{"formula": "amorphous SiO2 surface bearing 4.1 OH groups per nm²", "case": "reaction Ru(tmm)(CO)3 → Ru(tmm)(CO)2* + CO (Ru(tmm)(CO)3 = tricarbonyl(trimethylenemethane)ruthenium) at a full inhibitor layer of CF3COOH (bound by CF3COOH + OH* → C2O2F3* + H2O; 3.4 per nm²), less one molecule per cell,, 1.45 nm² cell", "xc": "r²SCAN+rVV10", "remark": "an unconfirmed saddle; one patch of a glass that a learned potential made; the slab has a lower form", "reacting Ru-O distance at the transition state [Å]": 2.84, "reacting Ru-C distance at the transition state [Å]": 2.82}